Computed values

layer of germanium 60 nm thick, doped with 2×10¹⁹ cm⁻³ phosphorus on a substrate with 1×10¹⁶ cm⁻³ gallium and heat-treated at 633 °C for 70 s
functional: VASP (LDA)
active dopant conc. (surface): 1.91 10¹⁹ cm⁻³